Computed values

The (111) facet of ordered MgSn0.5Si0.5N2 (space group I-42m) was studied in r2SCAN (remark: may be polar), where its E_surf equals 2.3 J m-2.